{"formula": "CdIn2O4", "sg": "I41/amd", "xc": "r2SCAN meta-GGA", "lattice constant a [Å]": 6.506, "lattice constant c [Å]": 9.199}
{"formula": "Ca3Ni6Cu2Al", "sg": "C2/m", "case": "neutral Cu vacancy, 36-atom cell, from the pure elements", "xc": "BEEF-vdW", "remark": "doubtful: it includes the strain energy of another functional's geometry", "defect formation energy [eV]": 0.85}
{"formula": "Y2ScN3", "sg": "Immm", "case": "(010) surface, 7.1 Å film", "xc": "HISS", "calculated band gap [eV]": 1.78}
{"formula": "Cd3ZnS4", "sg": "R3m", "xc": "r2SCAN meta-GGA", "calculated band gap [eV]": 1.64}
{"formula": "BaNiRuGe2", "sg": "I-4m2", "case": "neutral Ge antisite on the Ni site, relative to the pure elements, supercell of 25 atoms", "xc": "HSE06 hybrid DFT", "remark": "doubtful: it includes the strain energy of another functional's geometry", "defect formation energy [eV]": 1.97}
{"formula": "Cd2Ge2As3P", "sg": "C2", "xc": "HSE06 hybrid DFT", "remark": "doubtful: it includes the strain energy of another functional's geometry", "energy of mixing from CdGeP2 and CdGeAs2 in the I-42d structure [meV/atom]": 2.733}
{"formula": "Sc2TaC2", "sg": "C2/c", "xc": "GGA-PBEsol", "energy of formation [eV/atom]": -0.66}
{"formula": "Mo3SeS3Te2", "sg": "Cm", "xc": "r2SCAN+rVV10", "hole mass (harmonic mean over directions) [m_e]": 0.935, "shear modulus (Hill average) [GPa]": 35.41, "Young's modulus (Hill average) [GPa]": 86.12, "energy of mixing from Mo3S4Te2 and Mo3Se4Te2 in the Cm structure [meV/atom]": 9.611, "Poisson's ratio (Hill average)": 0.216}
{"formula": "Mg5STe4", "sg": "I-4m2", "case": "(1 0 0) surface, 6.7 Å thin film", "xc": "HSE06 hybrid DFT", "remark": "doubtful: the cells may differ in a second way, such as a distortion that only some of them made, so their differences needn't come from the stated change", "calculated smallest direct gap [eV]": 2.938}
{"formula": "Fe2Ge3", "sg": "P-4c2", "case": "Si at the Ge position (5-fold site), on 1 of 24 sublattice sites", "xc": "MACE-MPA-0 (machine-learned potential)", "substitution energy [eV]": -0.47}
{"formula": "La2SnO5", "sg": "Pbam", "case": "(1 0 0) surface, 9.8 Å thin film", "xc": "r2SCAN+rVV10", "surface energy [J/m2]": 1.08}
{"formula": "Au2Zn2In", "sg": "I4/mmm", "xc": "PET-OMat-S (machine-learned potential)", "elastic constant C11 [GPa]": 62.48, "elastic constant C12 [GPa]": 67.08, "elastic constant C13 [GPa]": 61.71, "elastic constant C33 [GPa]": 151.0, "elastic constant C44 [GPa]": 6.21}